Ru(0001)-(2×2) with 0.25 ML of O in hcp sites, Ru atom (in C7H5O2Ru; bonded to 7 C, and to 2 Ru of the surface) of reacted RuCpEt(CO)2 (split into C7H5O2Ru (on Ru) and C2H5 (on Ru)), adsorbate coverage of 0.99 per nm² | r2SCAN+rVV10 (remark: other products may be lower) | shortest Ru–C bond 1.95 Å | longest Ru–C bond length 2.27 Å | shortest bond length Ru-Ru (to the surface) 2.68 Å | longest bond length Ru-Ru (to the surface) 2.69 Å | height h above the top non-H atom of the adsorbate-free slab 1.2 Å
clean W(110) surface, Ru atom (bonded to 7 C, and to W of the surface) of intact adsorbed tricarbonyl(2,3-dimethylbutadiene)ruthenium, adsorbate coverage of 0.88 per nm² | r2SCAN+rVV10 (remark: at best metastable, as a reacted form is lower) | shortest Ru–C bond 1.99 Å | longest Ru–C bond length 2.23 Å | r(Ru_ads–W_surf) 2.73 Å | height h above the top non-H atom of the adsorbate-free slab 2.3 Å